First-principles data

La<sub>2</sub>YRh<sub>4</sub>Sb<sub>3</sub> in P-4m2, neutral yttrium antisite on the rhodium site (Y<sub>Rh</sub>) (site 2 of 3), 30-atom host supercell by DFT-PBEsol → near-Fermi-level density of states (DOS, window half-width ≈ 0.4 eV) 0.609 states/eV per atom